Calculated properties

Formula & Symmetry & Theory & VRH shear modulus G [GPa] & Modulus of elasticity (Hill average) [GPa] & Elastic modulus C11 [GPa] & Elastic modulus C12 [GPa] & Elastic modulus C13 [GPa] & Elastic modulus C33 [GPa] \\
\hline
NaBeSb & P4/nmm & PET-OMat-S+D3(BJ) (machine-learned potential) & 20.90 & 53.91 & 89.83 & 21.93 & 25.05 & 64.79 \\
ordered Pb2ZnSe2.5Te0.5 & #164 & MACE-MPA-0 (machine-learned potential) & 9.54 & 26.86 & 54.52 & 47.03 & 39.42 & 76.92 \\